First-principles data

crystal & symmetry & case & functional & result & observed \\
\hline
Y2Ti5GaGe2 & I4/mmm & - & PBE & density 5.49 g/cm³; energy above competing phases 23 meV/atom; cohesive energy 5.02 eV/atom; states at Fermi level 1.35 per eV per atom & - \\
CrI$_2$ & C2/m, #12 & - & r²SCAN+rVV10 & density 5.21 g/cm³; energy above competing phases 22 meV/atom; cohesive energy 2.79 eV/atom & density 5.196 g/cm³ (monoclinic); CrI2 (phase not stated): cohesive energy 2.65 eV per atom (heats of formation) \\
Ni2Hf3Ta2O13 & Pmm2 & - & PBE & density 7.13 g/cm³; energy above competing phases 88 meV/atom; cohesive energy 6.91 eV/atom; states at Fermi level 0.16 per eV per atom & - \\
CuPtO$_2$ & Pmna, #53 & - & r2SCAN & density 10.24 g/cm³; cohesive energy 4.49 eV/atom & - \\
TiBeGe & P6$_3$/mmc, #194 & - & r2SCAN & density 5.40 g/cm³; cohesive energy 4.58 eV/atom; states at Fermi level 0.22 per eV per atom & - \\
Zn2CoSe3·8H2O & P21 & - & r²SCAN+rVV10 & density 2.93 g/cm³; energy above competing phases 27 meV/atom; cohesive energy 3.51 eV/atom & - \\
CaAuP & P$\bar{6}$m2, #187 & - & r2SCAN & density 7.06 g/cm³; energy above competing phases 27 meV/atom; cohesive energy 3.95 eV/atom; states at Fermi level 0.26 per eV per atom & - \\
Mn$_2$GeTe$_3$ & P6$_3$/mmc, #194 & - & r²SCAN+rVV10 & density 6.29 g/cm³; energy above competing phases 48 meV/atom; cohesive energy 3.44 eV/atom & - \\
Li3FeH7 & P1 & - & r2SCAN & density 1.86 g/cm³; cohesive energy 2.60 eV/atom & - \\
BaPd2InF & P4/nmm & - & r²SCAN+rVV10 & density 7.49 g/cm³; cohesive energy 4.48 eV/atom; states at Fermi level 0.32 per eV per atom & - \\
CaReO$_3$ & P$\bar{1}$, #2 & - & r2SCAN & density 7.34 g/cm³; energy above competing phases 129 meV/atom; cohesive energy 5.84 eV/atom & - \\
Na3GdMn2O6 & P-1 & - & r²SCAN+U+rVV10 & density 5.02 g/cm³; energy above competing phases 56 meV/atom & - \\
Ba$_6$Pr$_2$Ga$_4$O$_{15}$ & Cmc2$_1$, #36 & no spin & r2SCAN & density 6.31 g/cm³ & - \\
RbInTe2 & I4/mcm & - & r2SCAN & density 5.06 g/cm³; energy above competing phases -67 meV/atom; cohesive energy 2.83 eV/atom & - \\
Cs2Rb5Tl2Br9 & Amm2 & - & r²SCAN+rVV10 & density 3.76 g/cm³; energy above competing phases 80 meV/atom; cohesive energy 3.01 eV/atom & - \\
HoAu$_2$ & I4/mmm, #139 & - & PBE & density 14.76 g/cm³; energy above competing phases -81 meV/atom; states at Fermi level 0.36 per eV per atom & - \\
Hf(TeO$_3$)$_2$ & P$\bar{3}$, #147 & - & PBE & density 4.49 g/cm³; energy above competing phases 62 meV/atom; cohesive energy 5.10 eV/atom & - \\
Ba$_2$GdTaO$_6$ & I4/m, #87 & - & PBE & density 7.53 g/cm³; energy above competing phases -41 meV/atom; cohesive energy 6.57 eV/atom & - \\
EuBi$_2$O$_4$I & P4/mmm, #123 & - & PBE & density 8.14 g/cm³; energy above competing phases -45 meV/atom; cohesive energy 4.30 eV/atom & - \\
Ca$_9$Si$_3$Sb$_2$ & Pnma, #62 & - & r2SCAN & density 2.67 g/cm³; energy above competing phases 74 meV/atom; cohesive energy 3.43 eV/atom & - \\
Gd$_3$H$_2$O$_2$Cl$_2$ & P$\bar{3}$m1, #164 & - & PBE & density 5.57 g/cm³; energy above competing phases 43 meV/atom; cohesive energy 4.97 eV/atom; states at Fermi level 0.46 per eV per atom & - \\
Li2CuF4 & C2/m & - & r2SCAN & density 3.51 g/cm³; energy above competing phases 63 meV/atom; cohesive energy 4.04 eV/atom & - \\
CsLuS$_2$ & R$\bar{3}$m, #166 & - & PBE & density 5.47 g/cm³; energy above competing phases -105 meV/atom; cohesive energy 4.55 eV/atom & - \\
(H$_2$S)(Br$_2$) & Imm2, #44 & - & r²SCAN+rVV10 & density 3.11 g/cm³; energy above competing phases 73 meV/atom; cohesive energy 2.28 eV/atom & - \\